Task: estimate the DD-r²SCAN result for vanadium incorporated on the La sublattice in hexagonal La2O3 (spin state with total moment 0 μB for defect charge +2 and 1 μB for defect charge +1) (remark: such barriers missed their lab check, and real ones can be far lower).
Answer: Marcus electron-capture barrier, q = +2 0.57 eV

Task: estimate the r2SCAN result for Pt incorporated on the Ga sublattice in GaInO4Zn [No. 160] (ordered structure, charge state -1, off-center Pt).
Answer: off-center displacement of Pt 0.51 Å

Task: estimate the PBE0-D3(BJ)/SMD//B3LYP-D4 result for Si–Si bond scission by OH⁻ in water for the silicon model cluster Si(SiH3)F2–SiH3 (2 additional explicit water molecules, 1 M etchant, associative mechanism) (remark: this method missed its lab check).
Answer: ΔG‡(25 °C, largest rise from reactants or any earlier minimum) 39.7 kJ/mol and log10 of the Eyring rate constant per bond (s⁻¹) at 25 °C and 1 M etchant 5.8

Task: estimate the HISS + one-dimensional multiphonon theory with HSE06 coupling result for the F-vacancy pair (F_{O}–V_{Ga}) in beta-Ga2O3 (CN(Ga site) = 4 O at 1.84 Å on average, CN(O site) = 3 Ga at 1.91 Å on average, total moment 1 μ_B in the -1 charge state and 0 μ_B in the -2 charge state, using the metastable structure of the -2 charge state) (remark: such values missed their lab check badly, and real capture can be far faster).
Answer: electron capture cross section by direct multiphonon emission at 300 K for the defect in charge state -1 1.3e-19 cm²